DFT results

| Crystal | Symmetry | Case | Functional | Remark | Result | experiment |
|---|---|---|---|---|---|---|
| infinite-layer CuO2Sr | P4/mmm | uniaxially strained by +0.75% along [100] | DFT (PBEsol) | - | minimum optical phonon frequency ω_min at the Γ point (imaginary modes negative) 146.8 cm-1 | - |
| BiO6Sr2Y | C2/m | - | DFT (PBEsol) | - | minimum optical phonon frequency ω_min at the Γ point (imaginary modes negative) 58.61 cm-1; direction-averaged optical dielectric constant 4.611; directionally averaged long-wavelength refractive index 2.147 | - |
| BaO10Si2Sr5 | Fmm2 | biaxial ε_∥ = -3.6%, (001) plane | r2SCAN meta-GGA | - | minimum optical phonon frequency ω_min at the Γ point (imaginary modes negative) 50.52 cm-1; direction-averaged optical dielectric constant 3.331; directionally averaged long-wavelength refractive index 1.825 | - |
| AuGaMg4 | I422 | keeping the Mg4CuGa lattice | r2SCAN meta-GGA | - | minimum optical phonon frequency ω_min at the Γ point (imaginary modes negative) 94.42 cm-1 | - |
| Br2Fr2K2O | I4/mmm | keeping the Fr2K2OI2 lattice | DFT (PBEsol) | - | minimum optical phonon frequency ω_min at the Γ point (imaginary modes negative) 26.94 cm-1 | - |
| MgSe4Zn3 | P-43m | - | PET-MAD-S 1.6 (machine-learned potential) | - | minimum optical phonon frequency ω_min at the Γ point (imaginary modes negative) 72.74 cm-1; mean κ_lat (T = 300 K) 14.92 W/mK; mean κ_lat of the monoisotopic crystal at T = 300 K 15.91 W/mK | - |
| LiAgPb2I6 | R3 | at 2 GPa | r2SCAN meta-GGA | - | minimum optical phonon frequency ω_min at the Γ point (imaginary modes negative) 34.16 cm-1; direction-averaged optical dielectric constant 5.872; directionally averaged long-wavelength refractive index 2.423 | - |
| NaSSbSe | R3m | - | DFT (PBEsol) | - | minimum optical phonon frequency ω_min at the Γ point (imaginary modes negative) 77.89 cm-1 | - |
| α-B | R-3m | - | r2SCAN meta-GGA | - | minimum optical phonon frequency ω_min at the Γ point (imaginary modes negative) 487.0 cm-1; mean κ_lat (T = 300 K) 117.6 W/mK; lattice thermal conductivity perpendicular to the c axis at 300 K 89.61 W/mK; c-axis lattice thermal conductivity at 300 K 173.6 W/mK; mean κ_lat of the monoisotopic crystal at T = 300 K 137.2 W/mK | B (phase not stated): thermal conductivity = 27 W/(m K) (near room temperature); B (rhombohedral, R-3m): thermal conductivity = 27 W/(m K) (298 K); B (β-rhombohedral, R-3m): thermal conductivity = 0.276 W/(cm K) (polycrystal, 300 K, recommended value, high purity) |
| Ge3Si2Sn5 | R3m | - | SevenNet-0 (machine-learned potential) | - | minimum optical phonon frequency ω_min at the Γ point (imaginary modes negative) 24.39 cm-1 | - |
| MgHfPd2 | Fm-3m | +2% biaxial strain in the (111) plane | PET-OMat-S (machine-learned potential) | - | minimum optical phonon frequency ω_min at the Γ point (imaginary modes negative) 73.18 cm-1 | - |
| FrScSe2 | R-3m | - | r2SCAN+D3(BJ)-ATM | - | minimum optical phonon frequency ω_min at the Γ point (imaginary modes negative) 52.60 cm-1; direction-averaged optical dielectric constant 6.115; directionally averaged long-wavelength refractive index 2.473; optical birefringence (extraordinary minus ordinary) -0.214 | - |
| anti-ThCr2Si2-type BiLa2O2 | - | [001], [100] shear strain component = +1.12% | DFT (PBEsol) | - | minimum optical phonon frequency ω_min at the Γ point (imaginary modes negative) 61.30 cm-1 | - |
| Y5Co4Cu | P4/mmm | on the lattice of Sc5Co4Cu | PET-OMat-S (machine-learned potential) | - | minimum optical phonon frequency ω_min at the Γ point (imaginary modes negative) 53.96 cm-1 | - |
| MnP-type GePt | - | - | r2SCAN meta-GGA | - | minimum optical phonon frequency ω_min at the Γ point (imaginary modes negative) 38.24 cm-1 | - |
| Br2ILa | Cmc21 | uniaxially strained by +2% along [100] | HSE06+D3(BJ) | - | minimum optical phonon frequency ω_min at the Γ point (imaginary modes negative) 51.58 cm-1 | - |
| CsLuTeSe | R3m | - | PET-MAD-S 1.6 (machine-learned potential) | - | minimum optical phonon frequency ω_min at the Γ point (imaginary modes negative) 52.60 cm-1 | - |
| AlB2N3 | P-4m2 | pressurized to 1.5 GPa | DFT (PBEsol) | - | minimum optical phonon frequency ω_min at the Γ point (imaginary modes negative) 188.3 cm-1 | - |
| C4Ti2WZr | R3m | - | DFT (PBEsol) | - | minimum optical phonon frequency ω_min at the Γ point (imaginary modes negative) 102.2 cm-1; basal-plane ρ_e-ph at 300 K 42.92 μΩ-cm; phonon contribution to the c-axis resistivity at 300 K 31.83 μΩ-cm; total EPC strength λ 0.763; average distance an electron travels between collisions at 300 K 5.557 nm | - |
| Al3Co2Cu | P4/mmm | keeping the AgCo2Al3 lattice | r2SCAN meta-GGA | - | minimum optical phonon frequency ω_min at the Γ point (imaginary modes negative) 96.05 cm-1 | - |
| ZrTi3Si2Ge2 | Pm | - | SevenNet-0 (machine-learned potential) | - | minimum optical phonon frequency ω_min at the Γ point (imaginary modes negative) 102.2 cm-1 | - |
| Hf3ZrGe4Sb4 | I4mm | at 4 GPa | DFT (PBEsol) | - | minimum optical phonon frequency ω_min at the Γ point (imaginary modes negative) 92.12 cm-1 | - |
| CSnYZr | P-3m1 | - | HSEsol | - | minimum optical phonon frequency ω_min at the Γ point (imaginary modes negative) 59.98 cm-1 | - |
| PdNiGa | P4/nmm | - | DFT (PBEsol) | - | minimum optical phonon frequency ω_min at the Γ point (imaginary modes negative) 84.52 cm-1; basal-plane ρ_e-ph at 300 K 10.04 μΩ-cm; phonon contribution to the c-axis resistivity at 300 K 11.13 μΩ-cm; total EPC strength λ 0.238; average distance an electron travels between collisions at 300 K 9.777 nm | - |
| Al2CO | R-3m | biaxial ε_∥ = +3%, (11-20) plane | r2SCAN meta-GGA | - | minimum optical phonon frequency ω_min at the Γ point (imaginary modes negative) 133.6 cm-1 | - |
| Al5Ni4Pt | P4/mmm | - | PET-OMat-S (machine-learned potential) | - | minimum optical phonon frequency ω_min at the Γ point (imaginary modes negative) 62.15 cm-1 | - |
| F6SrTi | R-3m | - | DFT (PBEsol) | - | minimum optical phonon frequency ω_min at the Γ point (imaginary modes negative) -49.87 cm-1 | - |
| AuCrO2 | P63/mmc | - | DFT (PBEsol) | not the ground state | minimum optical phonon frequency ω_min at the Γ point (imaginary modes negative) 56.32 cm-1 | - |
| AlSnTe3 | P-31m | - | r2SCAN+rVV10 | - | minimum optical phonon frequency ω_min at the Γ point (imaginary modes negative) 32.03 cm-1 | - |
| HfTiCu | I4mm | +1.5% uniaxial strain along [100] | PET-OMat-S (machine-learned potential) | - | minimum optical phonon frequency ω_min at the Γ point (imaginary modes negative) 132.4 cm-1 | - |
| Al6As4PSb | P3m1 | keeping the Ga6PAs4Sb lattice | GFN1-xTB (tight binding) | - | minimum optical phonon frequency ω_min at the Γ point (imaginary modes negative) 29.90 cm-1 | - |
| RbLiZrF6 | P312 | on the lattice of RbLiTiF6 | r2SCAN meta-GGA | - | minimum optical phonon frequency ω_min at the Γ point (imaginary modes negative) 72.94 cm-1; direction-averaged optical dielectric constant 2.017; directionally averaged long-wavelength refractive index 1.420; optical birefringence (extraordinary minus ordinary) -0.015 | - |